First-principles data

We ran RPBE//rev-vdW-DF2 on BHBr$_{2}$* → BHBr* + Br* on Mo(110) (remark: not checked against measurements) and found that its energy of reaction with all species adsorbed separately is -1.11 eV.